Computed values

| Formula | Symmetry | System | Method | E_rel (reference: Immm ordering, 48% unlike pairs) [meV/atom] |
|---|---|---|---|---|
| Sc5In2N7 | Immm | Immm order with 43% unlike pairs | PET-MAD-S 1.6 (machine-learned potential) | 2.144 |